Computed values

## α-cristobalite SiO<sub>2</sub>(101) slab bearing 4.9 NH<sub>2</sub> per square nanometer of surface, band of the antisymmetric deformation of CH3 bonded to C (mixed with the scissor of CH2 bonded to C and N; antisymmetric deformation of CH3 bonded to N; 7 modes per cell) at the reacting site after the step N-H* + Hf(NEtMe)4 → N-Hf(NEtMe)3* + HNEtMe, 1.6 nm² cell
DFT (PBEsol) results
remark: not checked against measurements; one of several forms of this termination; the product may have lower forms; rough, from few k-points
infrared intensity per cell, sum of the two in-plane polarizations: 31 km/mol

## H-capped (001) face of silicon with 2×1 periodicity, band of the bend of SiH bonded to three Si (4 modes per cell) at the reacting site before the step BH3(g) + H* → BH2* + H2(g) (at a surface Si atom), 2.4 nm² cell
rev-vdW-DF2 results
remark: not checked against measurements
out-of-plane IR intensity per cell: 0.4 km/mol